{"compound": "Y6CoBr10", "space_group": "P-1", "system": "(010) surface plane, 8.0 Å thick layer", "method": "r²SCAN+rVV10", "ionization energy [eV]": 4.07}
{"compound": "TiSnPt2Se8", "space_group": "Cm", "system": "2D sheet, 2 monolayers", "method": "DFT-r2SCAN", "electron affinity [eV]": 4.89}
{"compound": "SrPbGeSe4", "space_group": "Ama2", "method": "DFT-r2SCAN", "hole mass (harmonic mean over directions) [m_e]": 0.949, "energy of mixing from Sr2GeSe4 and Pb2GeSe4 in the Ama2 structure [meV/atom]": -13.48}
{"compound": "LaYGa2Al2", "space_group": "P-3m1", "method": "r²SCAN+SOC", "density of states within about 0.2 eV of the Fermi level [states/eV per atom]": 0.468}
{"compound": "Sn5Ge4Si3", "space_group": "P3m1", "system": "point defect Pb_Si (next to 3 Ge and 1 Sn), 1 of 9 replaced", "method": "MACE-MPA-0 (machine-learned potential)", "substitution energy [eV]": 0.20}
{"compound": "TaNb2W2Mo", "space_group": "Amm2", "system": "(010) surface plane, 6.8 Å thick layer", "method": "DFT-PBEsol", "calculated band gap [eV]": 0.00}
{"compound": "Au2GeBi2", "space_group": "P-1", "method": "MACE-MPA-0 (machine-learned potential)", "formation energy [eV per atom]": 0.00}
{"compound": "MnPd6In", "space_group": "P4/mmm", "system": "point defect Pb_In, 1 of 4 replaced", "method": "DFT-PBEsol", "density of states within about 0.4 eV of the Fermi level [states/eV per atom]": 0.812, "spin polarisation near the Fermi level [%]": 9.51, "net spin moment of the cell [μB]": 16.77, "largest spin moment on one atom [μB]": 3.830}
{"compound": "ScRhNi4", "space_group": "F-43m", "system": "point defect V_Sc×, 24-atom cell, μ_i = μ_i(pure element)", "method": "DFT-r2SCAN", "formation energy [eV]": 4.97}
{"compound": "YMnGe", "space_group": "P4/nmm", "system": "(100) surface plane, 11.8 Å thick layer", "method": "DFT-PBEsol", "magnetic moment [μB per atom]": 0.72}
{"compound": "Y2BiTe", "space_group": "R-3m", "system": "point defect I_Te, 1 of 7 replaced", "method": "DFT-r2SCAN", "lattice constant a [Å]": 4.435, "lattice constant c [Å]": 21.60, "mean distance from the doped site to its 6 nearest neighbours [Å]": 3.323, "change in volume per atom [%]": 0.568}
{"compound": "Zn3Se2Te", "space_group": "C222", "system": "point defect Fe_Zn (next to 3 Se and 1 Te), 1 of 12 replaced", "method": "DFT-PBEsol", "substitution energy [eV]": 1.69}
{"compound": "HfSe3 (hafnium triselenide)", "space_group": "P21/m", "system": "2D sheet, 3 monolayers", "method": "rVV10", "remark": "doubtful: the gap is so narrow that the bands may be crossed or inverted", "calculated smallest direct gap [eV]": 0.467}
{"compound": "HfRhAs", "space_group": "Pnma", "method": "DFT-r2SCAN", "volume [Å³ per atom]": 16.2}
{"compound": "Co6BGe2", "space_group": "P-62m", "system": "point defect Si_Ge, 1 of 6 replaced", "method": "PBEsol+DMFT", "largest lasting moment of a d shell in the paramagnet [μB]": 0.496, "largest instantaneous moment of a d shell [μB]": 1.482}
{"compound": "Mo2As2P", "space_group": "Imm2", "method": "DFT (LDA)", "density of states within about 0.4 eV of the Fermi level [states/eV per atom]": 0.271}
{"compound": "Mg3Y2Co2", "space_group": "Cmmm", "system": "(100) surface, 9.3 Å film", "method": "DFT-PBEsol", "mean distance to the nearest neighbour [Å]": 2.642, "distance between the film's outermost nuclei [Å]": 7.615, "shortest distance between two atoms [Å]": 2.203}
{"compound": "CeC3O6H3", "space_group": "R3m", "system": "neutral C vacancy, 26-atom cell, from the pure elements", "method": "OFR2", "remark": "doubtful: it includes the strain energy of another functional's geometry", "formation energy [eV]": 1.13}
{"compound": "Nb3Ru", "space_group": "Fm-3m", "system": "point defect Ti_Nb (next to 8 Nb), 1 of 24 replaced", "method": "DFT-HSE06", "substitution energy [eV]": 0.26}
{"compound": "LaCo2", "space_group": "P6/mmm", "system": "(11-20) surface plane, 3.9 Å thick layer", "method": "CHGNet 0.3.0 (machine-learned potential)", "surface energy [J/m²]": 1.03}
{"compound": "HfZrSSe3", "space_group": "P2/m", "system": "point defect P_Se (site 2 of 3), 1 of 12 replaced", "method": "HSE06+D3(BJ)", "calculated widest gap near the Fermi level [eV]": 0.646, "calculated gap between filled and empty levels [eV]": 0.000}
{"compound": "RbK2I3", "space_group": "P-3m1", "system": "(11-20) surface plane, 12.6 Å thick layer", "method": "DFT-r2SCAN", "ionization energy [eV]": 5.51}
{"compound": "NaLi3O4", "space_group": "Cm", "method": "DFT-PBEsol", "highest zone-centre vibration of the computed cell [cm⁻¹]": 910.8}
{"compound": "Zr4PdAg", "space_group": "P4/mmm", "method": "r²SCAN+SOC", "density of states within about 0.4 eV of the Fermi level [states/eV per atom]": 0.591}
{"compound": "YAu2Ga2", "space_group": "I4/mmm", "method": "DFT-HSE06", "density of states within about 0.2 eV of the Fermi level [states/eV per atom]": 0.393}
{"compound": "PdAuIn", "space_group": "R-3m", "system": "(11-20) surface plane, 6.6 Å thick layer", "method": "r²SCAN+SOC", "remark": "doubtful: it includes the strain energy of another functional's geometry", "surface energy [J/m²]": 0.85}
{"compound": "Ge11Si", "space_group": "P-4m2", "system": "point defect Cu_i×, 24-atom supercell", "method": "DFT-HSE06", "calculated gap between filled and empty levels [eV]": 0.000}
{"compound": "Hf4Zr3C2N5", "space_group": "Cm", "system": "S substituting for C (next to 3 Hf and 3 Zr), 1 in 6", "method": "DFT-PBEsol", "substitution energy [eV]": -0.17}
{"compound": "AmOBr", "system": "sheet", "method": "DFT-PBEsol", "remark": "doubtful", "work function [eV]": 5.29}
{"compound": "BeAg2SiTe3Se", "space_group": "P1", "method": "DFT-r2SCAN", "onset of strong absorption (10 per μm) [eV]": 2.113, "reflectance at 589 nm [%]": 35.00, "refractive index at 589 nm": 3.843, "extinction coefficient at 589 nm": 0.439, "refractive index at 193 nm": 1.756, "extinction coefficient at 193 nm": 2.003}
{"compound": "Ti2NbMo3", "space_group": "Amm2", "system": "(010) surface plane, 4.4 Å thick layer", "method": "DFT-PBEsol", "surface energy [J/m²]": 2.55}
{"compound": "Zr4Pt4SnGeSi2", "space_group": "Pm", "method": "DFT-HSE06", "hole mass (harmonic mean over directions) [m_e]": 0.411}